Simulation summary

When Be2SiON2 in I-4m2 is calculated with r2SCAN meta-GGA, the modulus of rigidity (G) is 181 GPa and the modulus of elasticity in tension is 433 GPa. When monoclinic NiSiSb in P2_1/c, monoclinic is calculated with r2SCAN meta-GGA, the modulus of rigidity (G) is 67 GPa and the modulus of elasticity in tension is 169 GPa. When monoclinic K2Ag4Te2Se in C2/m, monoclinic is calculated with r2SCAN+rVV10, the modulus of rigidity (G) is 12 GPa and the modulus of elasticity in tension is 32 GPa. When cubic NaLaMgWO6 in F-43m, cubic is calculated with r2SCAN meta-GGA, the modulus of rigidity (G) is 74.3 GPa and the modulus of elasticity in tension is 188 GPa. When Pd2Sn2S15 in P1 is calculated with r2SCAN+rVV10, the modulus of rigidity (G) is 13 GPa and the modulus of elasticity in tension is 34 GPa. We ran r2SCAN meta-GGA on orthorhombic Ti4NbAl in Pmma, orthorhombic and found that its modulus of rigidity (G) is 54.1 GPa and its modulus of elasticity in tension is 142 GPa. When trigonal MnFeSc2O6 in P31m, trigonal is calculated with r2SCAN+U, the modulus of rigidity (G) is 80 GPa and the modulus of elasticity in tension is 210 GPa. When orthorhombic NbMoC in Fdd2, orthorhombic is calculated with r2SCAN meta-GGA, the modulus of rigidity (G) is 142 GPa and the modulus of elasticity in tension is 364 GPa. We ran r2SCAN+rVV10 on trigonal YAlSiTe in P3m1, trigonal and found that its modulus of rigidity (G) is 37 GPa and its modulus of elasticity in tension is 94 GPa. When orthorhombic Sr2MnTc3O9 in Pnma, orthorhombic is calculated with r2SCAN+U, the modulus of rigidity (G) is 83 GPa and the modulus of elasticity in tension is 217 GPa. When hexagonal Cs8AuTl3In5Ga3 in P6_3, hexagonal is calculated with r2SCAN+rVV10, the modulus of rigidity (G) is 8 GPa and the modulus of elasticity in tension is 21 GPa. We ran r2SCAN meta-GGA on hexagonal LaPd5 in P6/mmm, hexagonal and found that its modulus of rigidity (G) is 46 GPa and its modulus of elasticity in tension is 125 GPa. We ran r2SCAN meta-GGA on PrYCr4Si4 in P4/mmm and found that its modulus of rigidity (G) is 70 GPa and its modulus of elasticity in tension is 170 GPa. When cubic Cr3GaC in Pm-3m, cubic is calculated with r2SCAN meta-GGA, the modulus of rigidity (G) is 126 GPa and the modulus of elasticity in tension is 292 GPa. When cubic Nb3Fe2CoC in Fd-3m, cubic is calculated with r2SCAN meta-GGA, the modulus of rigidity (G) is 107 GPa and the modulus of elasticity in tension is 273 GPa. We ran r2SCAN meta-GGA on LuZrO3F in R3m and found that its modulus of rigidity (G) is 81.4 GPa and its modulus of elasticity in tension is 215 GPa. When tetragonal Fe4Sb in I4/mmm, tetragonal is calculated with r2SCAN meta-GGA, the modulus of rigidity (G) is 48 GPa and the modulus of elasticity in tension is 129 GPa. We ran r2SCAN+U on CrMoO4 in I41md and found that its modulus of rigidity (G) is 113 GPa and its modulus of elasticity in tension is 291 GPa. When Ca2C in P42/mnm is calculated with r2SCAN meta-GGA, the modulus of rigidity (G) is 27 GPa and the modulus of elasticity in tension is 68 GPa. We ran r2SCAN meta-GGA on BaRu2O7 in Ama2 and found that its modulus of rigidity (G) is 25 GPa and its modulus of elasticity in tension is 65 GPa. We ran r2SCAN meta-GGA on orthorhombic RhTe3 in Pnnm, orthorhombic and found that its modulus of rigidity (G) is 37 GPa and its modulus of elasticity in tension is 93 GPa. We ran r2SCAN+rVV10 on hexagonal MgV2Se3 in P-6m2, hexagonal and found that its modulus of rigidity (G) is 47 GPa and its modulus of elasticity in tension is 118 GPa. We ran r2SCAN+rVV10 on Bi2Sb2TeSe5 in P21/m and found that its modulus of rigidity (G) is 15 GPa and its modulus of elasticity in tension is 37 GPa. We ran r2SCAN meta-GGA on monoclinic MgTi2VN4 in P2/c, monoclinic and found that its modulus of rigidity (G) is 178 GPa and its modulus of elasticity in tension is 428 GPa. When monoclinic LaBiO4 in C2/c, monoclinic is calculated with r2SCAN meta-GGA, the modulus of rigidity (G) is 53 GPa and the modulus of elasticity in tension is 138 GPa. We ran r2SCAN+rVV10 on MgCO3·5H2O in P-1 and found that its modulus of rigidity (G) is 15.9 GPa and its modulus of elasticity in tension is 39.6 GPa. We ran r2SCAN+rVV10 on monoclinic CdZn2TeSe2 in Cc, monoclinic and found that its modulus of rigidity (G) is 22 GPa and its modulus of elasticity in tension is 59 GPa. We ran r2SCAN meta-GGA on cubic LiBr in F-43m, cubic and found that its modulus of rigidity (G) is 7 GPa and its modulus of elasticity in tension is 20 GPa. When LiBr (NaCl structure, Fm-3m) is measured, the Young's modulus is 37.67 GPa (polycrystal, 298 K, Voigt-Reuss-Hill average of single-crystal constants, from single-crystal elastic constants). When LiBr (rock salt, Fm-3m) is measured, the shear modulus is 15.06 GPa (295 K, Hill average of single-crystal elastic constants, ultrasonic pulse). When Hf3Te in C2/m is calculated with r2SCAN meta-GGA, the modulus of rigidity (G) is 12 GPa and the modulus of elasticity in tension is 32 GPa. We ran r2SCAN meta-GGA on tetragonal Li2LaFe4As4 in I4/mmm, tetragonal and found that its modulus of rigidity (G) is 39 GPa and its modulus of elasticity in tension is 99 GPa. We ran r2SCAN meta-GGA on hexagonal YNiZn4 in P6_3/mmc, hexagonal and found that its modulus of rigidity (G) is 54 GPa and its modulus of elasticity in tension is 138 GPa. We ran r2SCAN meta-GGA on monoclinic CuHg(SeO3)2 in P2_1/c, monoclinic and found that its modulus of rigidity (G) is 14 GPa and its modulus of elasticity in tension is 37 GPa.